Computed values

We ran r²SCAN+rVV10 on Cs2Te2 (Cmce) and found that its compression modulus is 13 GPa. When MgSnO2(OH)2 (C2/m) is calculated with r²SCAN, the compression modulus is 96 GPa. We ran r²SCAN on LaYTi2S6 (P21/m) and found that its compression modulus is 81 GPa. When Mg7MnScGa8Al7O32 (P1) is calculated with r²SCAN, the compression modulus is 198 GPa.